Calculated properties

Calculations on delafossite PdCoO2 [R-3m] (under uniaxial strain of +1.5% in the [0001] direction) with PBEsol+DMFT yield a largest long-lived d-shell local moment in the paramagnetic state of 0.070 Bohr magnetons, a largest instantaneous d-shell moment m_inst of 1.035 Bohr magnetons and a quasiparticle mass enhancement 1/Z of 1.246.
With PBEsol+DMFT, we obtain for trigonal Ti6CO2 [P-31m] a largest long-lived d-shell local moment in the paramagnetic state of 0.136 Bohr magnetons, a largest instantaneous d-shell moment m_inst of 1.593 Bohr magnetons and a quasiparticle mass enhancement 1/Z of 1.221.
With PBEsol+DMFT, we obtain for trigonal K2RhO2F [P-3m1] a largest long-lived d-shell local moment in the paramagnetic state of 0.019 Bohr magnetons and a largest instantaneous d-shell moment m_inst of 1.025 Bohr magnetons.
With PBEsol+DMFT, we obtain for monoclinic SnVS4 [P2/m] a largest long-lived d-shell local moment in the paramagnetic state of 0.769 Bohr magnetons, a largest instantaneous d-shell moment m_inst of 1.881 Bohr magnetons and a quasiparticle mass enhancement 1/Z of 1.658.
With PBEsol+DMFT, we obtain for monoclinic Fe2Ga2Ge [C2/m] (remark: not the ground state; doubtful: the result may owe much to the strain of another method's geometry) a largest long-lived d-shell local moment in the paramagnetic state of 1.176 Bohr magnetons, a largest instantaneous d-shell moment m_inst of 2.009 Bohr magnetons and a quasiparticle mass enhancement 1/Z of 2.656.
With PBEsol+DMFT, we obtain for AlNiF6 [R-3] a largest long-lived d-shell local moment in the paramagnetic state of 2.819 Bohr magnetons and a largest instantaneous d-shell moment m_inst of 2.847 Bohr magnetons.
Calculations on tetragonal Nb3Mo2Pd [P4/mmm] with PBEsol+DMFT yield a largest long-lived d-shell local moment in the paramagnetic state of 0.159 Bohr magnetons, a largest instantaneous d-shell moment m_inst of 1.748 Bohr magnetons and a quasiparticle mass enhancement 1/Z of 1.117.
Calculations on CaVO3 [R3c] (on the lattice of CaNbO3) with PBEsol+DMFT yield a largest long-lived d-shell local moment in the paramagnetic state of 0.936 Bohr magnetons and a largest instantaneous d-shell moment m_inst of 1.559 Bohr magnetons.
With PBEsol+DMFT, we obtain for orthorhombic magnesium dititanate [Cmcm] a largest long-lived d-shell local moment in the paramagnetic state of 0.000 Bohr magnetons and a largest instantaneous d-shell moment m_inst of 1.200 Bohr magnetons.
With PBEsol+DMFT, we obtain for orthorhombic RuPdO4 [Cmmm] a largest long-lived d-shell local moment in the paramagnetic state of 1.567 Bohr magnetons and a largest instantaneous d-shell moment m_inst of 2.109 Bohr magnetons.
With PBEsol+DMFT, we obtain for cubic nickel germanide [P213] a largest long-lived d-shell local moment in the paramagnetic state of 0.044 Bohr magnetons, a largest instantaneous d-shell moment m_inst of 0.974 Bohr magnetons and a quasiparticle mass enhancement 1/Z of 1.189.
Calculations on LaYCoNiSe6 [R3] with PBEsol+DMFT yield a largest long-lived d-shell local moment in the paramagnetic state of 0.416 Bohr magnetons, a largest instantaneous d-shell moment m_inst of 1.433 Bohr magnetons and a quasiparticle mass enhancement 1/Z of 1.497.
Calculations on tetragonal dicobalt boride [I4/mcm] (+1.6% biaxial (001) strain at constant perpendicular cell length) with PBEsol+DMFT yield a largest long-lived d-shell local moment in the paramagnetic state of 0.491 Bohr magnetons, a largest instantaneous d-shell moment m_inst of 1.510 Bohr magnetons and a quasiparticle mass enhancement 1/Z of 1.841.
With PBEsol+DMFT, we obtain for geikielite (magnesium titanate) ((11-20) in-plane biaxial strain of +2%) a largest long-lived d-shell local moment in the paramagnetic state of 0.019 Bohr magnetons and a largest instantaneous d-shell moment m_inst of 1.168 Bohr magnetons.
With PBEsol+DMFT, we obtain for tetragonal MoPtO4 [I41md] a largest long-lived d-shell local moment in the paramagnetic state of 1.292 Bohr magnetons and a largest instantaneous d-shell moment m_inst of 1.971 Bohr magnetons.
Calculations on trigonal TaTiC [P31m] with PBEsol+DMFT yield a largest long-lived d-shell local moment in the paramagnetic state of 0.112 Bohr magnetons, a largest instantaneous d-shell moment m_inst of 1.562 Bohr magnetons and a quasiparticle mass enhancement 1/Z of 1.092.